Calculated properties

DFT (r2SCAN) run on Th2NiP2 (P63/mmc), (11-28) surface, no spin finished: surface energy σ = 1.6 J m-2
DFT (r2SCAN) run on AlMgY (P-62m), (11-21)-oriented surface finished: surface energy σ = 1.2 J m-2
DFT (r2SCAN) run on Ga2Au2Sb (P6_3/mmc), (0001)-oriented surface finished: surface energy σ = 0.5 J m-2
r2SCAN+rVV10 run on InF (Pbcm), (001)-oriented surface finished: surface energy σ = 0.3 J m-2
DFT (r2SCAN) run on HfZr (P-6m2), (10-11) surface finished: surface energy σ = 1.9 J m-2
r2SCAN+rVV10 run on Sb3AsTe6 (R3m), (11-20) surface finished: surface energy σ = 0.5 J m-2
r2SCAN+rVV10 run on Ir4Fe (I4/m), (121)-oriented surface finished: surface energy σ = 2.8 J m-2
DFT (r2SCAN) run on ReAl (P4/nmm), (001) surface finished: surface energy σ = 1.9 J m-2
DFT (r2SCAN) run on In5As3Se3 (Cm), (13-3)-oriented surface finished: surface energy σ = 0.6 J m-2
DFT (r2SCAN) run on Sm2Ir2Ga (Immm), (112) surface finished: surface energy σ = 1.2 J m-2
RPBE run on Au5Pd3 (Cmmm), (010)-oriented surface finished: surface energy σ = 0.9 J m-2
DFT (r2SCAN) run on Al3Sr5F19 (I4/m), (101)-oriented surface (remark: perhaps lowered by a distortion) finished: surface energy σ = 0.6 J m-2
DFT (r2SCAN) run on Ga2La4O9 cuspidine, (12-2)-oriented surface (remark: perhaps lowered by a distortion) finished: surface energy σ = 1.1 J m-2
DFT (r2SCAN) run on orthorhombic AlPdY, (101)-oriented surface finished: surface energy σ = 1.2 J m-2
DFT (r2SCAN) run on layered LiMoO2 (R-3m), (0001) surface finished: surface energy σ = 0.1 J m-2
r2SCAN+rVV10 run on Ti2K2O5 (C2/m), (110)-oriented surface finished: surface energy σ = 0.7 J m-2